DFT results

PBE0 predicts that BaSrTl2I6 in No. 146 (+4.5% [0001] uniaxial strain, lateral dimensions fixed) has an onset energy of strong light absorption (abs. coeff. 10/μm) of 5.206 eV, a reflectance R at λ = 589 nm of 9.539 %, a real refractive index (589 nm) of 1.894, an extinction coefficient κ (λ = 589 nm) of 0.000, a real refractive index (193 nm) of 2.204 and an extinction coefficient κ (λ = 193 nm) of 1.414.
r²SCAN+rVV10 predicts that CdSnSSe in No. 186 has an onset energy of strong light absorption (abs. coeff. 10/μm) of 1.756 eV, a reflectance R at λ = 589 nm of 26.89 %, a real refractive index (589 nm) of 2.948, an extinction coefficient κ (λ = 589 nm) of 0.737, a real refractive index (193 nm) of 1.966 and an extinction coefficient κ (λ = 193 nm) of 1.811.
DFT (PBEsol) gives Ba3In2O6 in I4/mmm (-2.4% biaxial strain in the (001) plane, other dimensions held) an onset energy of strong light absorption (abs. coeff. 10/μm) of 3.749 eV, a real refractive index (589 nm) of 2.195, an extinction coefficient κ (λ = 589 nm) of 0.369, a real refractive index (193 nm) of 2.422 and an extinction coefficient κ (λ = 193 nm) of 1.128.
GAM predicts that SeO2 in Pmc21 (+2% biaxial strain in the (010) plane) has an onset energy of strong light absorption (abs. coeff. 10/μm) of 4.140 eV, a reflectance R at λ = 589 nm of 13.30 %, a real refractive index (589 nm) of 2.148, an extinction coefficient κ (λ = 589 nm) of 0.000, a real refractive index (193 nm) of 1.793 and an extinction coefficient κ (λ = 193 nm) of 1.206. When unstrained SeO2 (P42/mbc) is measured, the refractive index is 1.76 (at 589 nm).